We ran HSE06 ΔSCF on r2SCAN+rVV10 geometries on a Hf atom (in C6H18HfN3; bonded to 3 N, and to 3 O of the surface) of the adsorbed product of the step Hf(NMe2)4 → Hf(NMe2)3* + NMe2* on bare (-111) surface of monoclinic HfO2 (adsorbed at a surface density of 0.76 × 10¹⁴ per cm²) (remark: its lab check passed, but had no case like this; the product may have lower forms; less sure for a transition metal in a compound) and found that its binding energy offset of the hafnium 4f7/2 photoemission peak from the substrate's own peak is -0.41 eV.

When a Hf atom (in Cl3Hf; bonded to 3 Cl, and to O of the surface) of the adsorbed product of the step O-H* + HfCl4 → O-HfCl3* + HCl on dried a-SiO2 with strained, exposed Si atoms and 1.4 free OH groups per nm² (adsorbed at a surface density of 0.69 × 10¹⁴ per cm²) is calculated with r2SCAN ΔSCF on r2SCAN+rVV10 geometries (remark: not checked against measurements; one small patch, and a learned potential made the glass; the surface is metastable, as it has a lower form; the product may have lower forms; less sure for a transition metal in a compound), the Hf 4f7/2 XPS peak shift in binding energy, referenced to Hf with 4 bonded Cl neighbours in HfCl4 vapour is -0.90 eV, the Hf 4f7/2 initial-state shift vs. Hf bound to 4 Cl in HfCl4(g) is -0.34 eV and the final-state component ΔE_final of the Hf 4f7/2 shift from Hf bonded to 4 Cl in HfCl4 gas is -0.56 eV.